ZnGeO3 (space group Pnma), start: r²SCAN, carriers: electrons; G0W0 from r²SCAN, with spin-orbit coupling where it matters, averaged at 300 K, over all directions; mean electron mass by G0W0: 0.26 mₑ
stannite Ag2CdGeSe4 (space group I-42m), start: HSE06, carriers: electrons; G0W0 from HSE06, with spin-orbit coupling where it matters, averaged at 300 K, over all directions; mean electron mass by G0W0: 0.12 mₑ
Mg2Ga2Se4S (space group P-3m1), start: r²SCAN, carriers: electrons; G0W0 from r²SCAN, with spin-orbit coupling where it matters, averaged at 300 K, over all directions; mean electron mass by G0W0: 0.18 mₑ